First-principles data

(100) facet of LiF, ligand transfer F* + BFCl2 → Cl* + BF2Cl, which hands Cl to a top Li atom (originally bonded to 5 F), 1.18 nm² cell
functional: r2SCAN+rVV10
remark: the saddle covers only a later part of the step
Bader charge of the reacting F atom at the transition state: -0.88 e
Bader charge of the reacting B atom at the transition state: 2.32 e
Bader charge of the reacting Cl atom at the transition state: -0.76 e

MgF2(110), ligand transfer F* + GeCl4 → Cl* + GeFCl3, which hands Cl to a top Mg atom (originally bonded to 5 F), 1.58 nm² cell
functional: r2SCAN+rVV10
remark: the saddle covers only part of the step
Bader charge of the reacting F atom at the transition state: -0.86 e
Bader charge of the reacting Ge atom at the transition state: 2.02 e
Bader charge of the reacting Cl atom at the transition state: -0.57 e